DFT results

Mg7Hg8AlO16 [C2/m]
functional: r2SCANh
magnetic moment: 0.00 μB/atom

Sc<sub>2</sub>InSn<sub>3</sub> [I4<sub>1</sub>/amd]
functional: r2SCAN
magnetic moment: 0.00 μB/atom

In<sub>4</sub>GeTe<sub>4</sub> [I-4]
functional: r2SCAN+rVV10
magnetic moment: 0.00 μB/atom

KBaVS<sub>4</sub> [Pnma]
functional: r2SCAN+rVV10
magnetic moment: 0.00 μB/atom